Simulation summary

S-terminated Ti$_{2}$SC(0001) covered by Ir(111) by r²SCAN+rVV10 → interfacial spacing d 2.10 Å
IrO$_{2}$(110) covered by Ni(111) by r²SCAN+rVV10 → interfacial spacing d 1.36 Å